Calculated properties

Calculations on Fe6Co (I4/mmm) with EAM (force field) (remark: without LO-TO splitting) yield a highest zone-center phonon of 279 cm⁻¹.
With SevenNet-0 (machine-learned potential), we obtain for RbGeSbBr6 (P312) (remark: without LO-TO splitting) a highest zone-center phonon of 151 cm⁻¹.
Calculations on InAl2P2As (Cm) with DFT (PBEsol) (remark: without LO-TO splitting) yield a highest zone-center phonon of 435 cm⁻¹.
With MACE-MPA-0 (machine-learned potential), we obtain for MnZrS3 (P21/m) (remark: without LO-TO splitting) a highest zone-center phonon of 327 cm⁻¹.
Calculations on BaNi2Ge (P63/mmc) with PET-OMat-S (machine-learned potential) (remark: without LO-TO splitting) yield a highest zone-center phonon of 243 cm⁻¹.
With PET-MAD-S 1.6 (machine-learned potential), we obtain for CaCu3 (R-3m) (remark: without LO-TO splitting) a highest zone-center phonon of 245 cm⁻¹.
With DFT (PBEsol), we obtain for Nb4V2Mo3 (P-3m1) (remark: without LO-TO splitting) a highest zone-center phonon of 262 cm⁻¹.
Calculations on Cr2ZrS4 (C2/m) with DFT (PBEsol) (remark: without LO-TO splitting) yield a highest zone-center phonon of 367 cm⁻¹.
With PET-MAD-S 1.6 (machine-learned potential), we obtain for Pb2Sn2SeTe3 (C2/m) (remark: without LO-TO splitting) a highest zone-center phonon of 114 cm⁻¹.
Calculations on SrRhZn (Pnma) with DFT (PBEsol) (remark: without LO-TO splitting) yield a highest zone-center phonon of 180 cm⁻¹.
With DFT (PBEsol), we obtain for ScPtPdIn (F-43m) (remark: without LO-TO splitting) a highest zone-center phonon of 219 cm⁻¹.
Calculations on V2CuGa (P21/m) with PET-OMat-S (machine-learned potential) (remark: without LO-TO splitting) yield a highest zone-center phonon of 296 cm⁻¹.